Formula & Symmetry & Case & Functional & Result \\
\hline
tetragonal TiNb$_2$Ge$_2$ & #127 & on the lattice of TiNb2Si2 & PBEsol & density of states within about 0.2 eV of the Fermi level 0.316 states/eV per atom \\
VPd6Au2 & C2/m & - & WC & density of states within about 0.2 eV of the Fermi level 0.951 states/eV per atom; spin polarisation near the Fermi level 43.59 %; largest spin moment on one atom 1.192 μB \\
rhombohedral PdAu & #166 & +3% biaxial strain in the (11-20) plane, other dimensions held & r2SCAN & density of states within about 0.2 eV of the Fermi level 0.641 states/eV per atom; mean Fermi velocity 5.103 10⁵ m/s; energy relative to the unstrained cell 30.93 meV/atom; mean in-plane stress, positive in tension 9.286 GPa \\
FeCoSi & P3m1 & - & PBEsol & density of states within about 0.2 eV of the Fermi level 0.683 states/eV per atom; spin polarisation near the Fermi level -21.72 %; largest spin moment on one atom 2.598 μB \\